First-principles data

Crystal & Space group & Case & Theory & Remark & Result & experiment \\
\hline
monoclinic dirubidium molybdate & - & - & hybrid DFT (HSE06) & - & computed VBM–CBM gap 6.0 eV & - \\
orthorhombic KUS₃ & Cmcm & - & DFT (r2SCAN) & - & computed Kane parameter Ep for the transition across the lowest direct bandgap 0.01 eV & - \\
trigonal Ge₂TeCl₃ & P3m1 & - & r2SCAN+rVV10, for the best-conducting or the mean polarisation & - & photon energy at which the interband ε2 reaches 1 for the best-conducting or the mean polarization 0.64 eV & - \\
TaNb4Cd5 & Amm2 & - & DFT (r2SCAN) & - & magnetization M 0.0 μB/atom & - \\
rhombohedral PtAu₄(01-12) & R-3m & - & DFT (r2SCAN) & - & work function 5.3 eV & - \\
trigonal BaNi₄ & P-3 & - & DFT (PBEsol) & - & bulk elastic modulus 47 GPa & - \\
orthorhombic WCoPt & Imm2 & - & DFT (PBEsol) & - & average volume per atom 13 A^3/atom & - \\
zinc-blende beryllium monosulfide & - & temperature: 300 & hybrid DFT (HSE06) & - & HSE06 lattice thermal conductivity κ_lat in the c direction at 300 K from the phonon Boltzmann equation 168.82 W/(m·K) & - \\
orthorhombic Pd₅Ag₃Au₄ & Pmm2 & - & the bands' velocities (r2SCAN, with PBEsol's spin-orbit correction) & - & plasma energy ħω_p (r2SCAN) 3.96 eV & - \\
cubic Cs₆ZnTl₆Ge₆(100) & Pa-3 & - & DFT (r2SCAN) & - & surface energy per unit area 0.1 J/m^2 & - \\
orthorhombic CaPd₃O₆ & Cmmm & temperature: 300 & DFT (r2SCAN) & - & maximum directional lattice thermal conductivity at 300 K from the Boltzmann transport equation with r2SCAN 44.23 W/(m·K); r2SCAN-BTE orientationally averaged lattice thermal conductivity at 300 K in the isotopically pure limit 42.34 W/(m·K); four-phonon (4ph) share of scattering among the phonons responsible for heat transport at 300 K from the Peierls–Boltzmann equation in r2SCAN 5.1 %; r2SCAN BTE mean free path Λ50 at 50% thermal conductivity accumulation at 300 K 155.5 nm; κ_lat along the a axis at 300 K from the phonon Boltzmann equation in r2SCAN 41.86 W/(m·K); κL along b at 300 K (r2SCAN, phonon BTE) 35.03 W/(m·K) & - \\
sulvanite Cu₃VS₄ & - & temperature: 300 & hybrid DFT (HSE06) & - & maximum directional lattice thermal conductivity κ_lat at T = 300 K (BTE with HSE06 force constants) 7.73 W/(m·K); average isotopically pure lattice thermal conductivity at 300 K (BTE, HSE06) 7.82 W/(m·K); Γ_4ph/Γ_total of heat-carrying modes (300 K, BTE, HSE06) 16.7 %; MFP below which phonons contribute 50% of κ_lat at 300 K (HSE06, BTE) 196.8 nm; lattice thermal conductivity along the a axis at 300 K from the Boltzmann transport equation with HSE06 7.73 W/(m·K); HSE06-BTE κl ∥ b at 300 K 7.73 W/(m·K) & - \\
DyCuAu & I4mm & - & DFT (PBEsol) & - & intrinsic (phonon-limited) resistivity along the easy transport direction at 300 K 13.58 uOhm cm; ratio of the resistivity along the least conductive direction to that along the most conductive 1.06; phonon-limited electrical resistivity at 77 K from the Ziman formula 2.94 uOhm cm; relative temperature coefficient of the electron-phonon resistivity, d(ln ρ)/dT, at 300 K 0.343 % per K; Drude scattering time τ at 300 K 14.2 fs; ħω_p (PBEsol) 4.99 eV & - \\
CaCu2Si & P63/mmc & - & DFT (r2SCAN) & - & average volume per atom 18 A^3/atom & - \\
ScHfCN & P4/mmm & - & DFT (r2SCAN) & - & magnetization M 0.0 μB/atom & - \\
BaY3Te4 & R-3m & - & r2SCAN, for the best-conducting or the mean polarisation & above a zero of ε1 at 1.91 eV that is too damped to count & lowest plasmon excitation energy (polarization-averaged or polarized along the best-conducting direction) 14.29 eV & - \\
TlBiS4 & Ibca & temperature: 900, bands: hse06, carriers: electrons, doping: 19 & strained cells' stresses (r2SCAN+rVV10) & - & longitudinal (P-wave) modulus fed into AMSET 63 GPa & - \\
W4Re2CN & P-6m2 & - & DFT (r2SCAN) & - & density 18.30 g cm⁻³; cohesive energy 7.48 eV atom⁻¹; D(EF) 0.519 per eV per atom & - \\
rhombohedral CaMnO₃ (calcium manganese oxide) & R-3 & - & r2SCAN+U & - & site magnetic moment (max.) 2.64 μ_B; μ0M 0.00 T; FM stabilisation energy against the most favourable competing order -22 meV per magnetic atom & CaMnO3 (perovskite, Pnma): ordered moment = 2.7 μB (for Mn, 97% of Mn as Mn4+) \\
monoclinic CuTa₃O₈ & C2/c & - & DFT (r2SCAN) & - & average volume per atom 14 A^3/atom & - \\
cubic Th₃P₄ (trithorium tetraphosphide) & I-43d & - & r2SCAN+rVV10 & - & formation energy from the elements -1.6 eV atom⁻¹ & formation enthalpy = -1195.1 kJ/mol, or -1.7695 eV/atom (298 K, relative to white phosphorus) \\
hexagonal Ti₂InB₂ & P-6m2 & - & DFT (r2SCAN) & - & density 5.97 g cm⁻³; energy relative to competing phases -24 meV per atom; cohesive energy 5.61 eV atom⁻¹; D(EF) 0.27 per eV per atom & - \\
tetragonal ordered Cd₀.₂Zn₀.₈O & I-4 & - & DFT (r2SCAN) & - & formation energy from the elements -1.5 eV atom⁻¹ & - \\
orthorhombic AcGaN₂ & P2₁2₁2₁ & - & DFT (r2SCAN) & - & average volume per atom 15 A^3/atom & - \\
trigonal GaSe (gallium monoselenide) & P-3m1 & - & r2SCAN with independent particles and HSE06's gap & - & spread in the absorption edge across light polarizations 1.25 eV; high-frequency dielectric constant ε∞ in the independent-particle approximation 7.42; theoretical maximum solar cell efficiency for a film 500 nm thick 21.4 %; optical absorption coefficient α at 589 nm 1.28 per μm & GaSe (phase not stated): electronic permittivity = 7.443 (high frequency) \\
orthorhombic ordered Ba₀.₅Sr₀.₅ZrSe₀.₅S₂.₅ & Pmc2₁ & - & r2SCANh & - & average volume per atom 25 A^3/atom & - \\
monoclinic Pt₂TiO₆ & C2/m & temperature: 300 & Boltzmann equation in r2SCAN+U & - & isotropically averaged lattice contribution to the thermal conductivity at 300 K (DFT+U, r2SCAN functional) 31.5 W/(m·K); lattice thermal conductivity along the least conductive direction at 300 K (BTE, r2SCAN+U) 12.57 W/(m·K); ratio of κph along the most conductive direction to that along the least conductive (300 K, Boltzmann equation, r²SCAN+U) 4.70; mean relative phonon linewidth at 300 K (BTE, r2SCAN+U) 1.58 %; wave-like tunneling fraction of the lattice thermal conductivity at 300 K from the Boltzmann transport equation with r2SCAN+U 1.01 % & - \\
AgMn4O8 & Cm & temperature: 300 & hybrid DFT (HSE06) & - & Γ_4ph/Γ_total of heat-carrying modes (300 K, BTE, HSE06) 13.0 %; MFP below which phonons contribute 50% of κ_lat at 300 K (HSE06, BTE) 19.9 nm & - \\
tetragonal Ta₅IrSi₂ & I4/mcm & - & DFT (r2SCAN) & - & shear modulus μ 112 GPa; elastic modulus 290 GPa & - \\
rhombohedral Tl₂Mo₄O₁₃ & R3 & - & r2SCAN+U & - & average volume per atom 17 A^3/atom & - \\
PbGeS2 & P21/c & - & hybrid DFT (HSE06) & - & computed VBM–CBM gap 1.9 eV & - \\
cubic Sc₃ZrN₄ & Pm-3m & element: Zr & r2SCAN, harmonic & - & lowest Γ-point optical phonon frequency (r2SCAN, negative if imaginary) 235 cm^-1; frequency of the top phonon branch at Γ at the r2SCAN level, ignoring LO-TO splitting 540 cm^-1; ω_min at cell-doubling q-points (r2SCAN, negative if imaginary) 168 cm^-1; most negative vibrational frequency with the r2SCAN meta-GGA (0 if all frequencies are real) 0 cm^-1; highest r2SCAN phonon frequency 650 cm^-1; average phonon frequency (r2SCAN) 377 cm^-1 & - \\